DFT results

revTPSS gives orthorhombic ordered AlAs0.5P0.5 (space group C222) a volume of 22 Å³/atom.